| formula | symmetry | system | functional | remark | formation energy [eV] |
|---|---|---|---|---|---|
| Hf3ZrO8 | I-42m | neutral Li interstitial, 24-atom cell, from the pure elements | MACE-MPA-0+D3(BJ) (machine-learned potential) | - | 0.50 |
| In3GaAl2P6 | P3m1 | neutral vacancy on the In sublattice (site 1 of 3), pure-element reservoirs, 36-atom supercell | DFT (r2SCAN) | doubtful: it includes the strain energy of another functional's geometry | 4.38 |
| ordered Mg0.5Zn0.5O | P3m1 | neutral antisite Mg on the Zn sublattice, pure-element reservoirs, 36-atom supercell | PET-OMat-S+D3(BJ) (machine-learned potential) | - | -2.52 |
| ordered W0.5Mo0.5STe | P-6m2 | neutral antisite Te on the S sublattice, pure-element reservoirs, 24-atom supercell | rev-vdW-DF2 | - | 1.18 |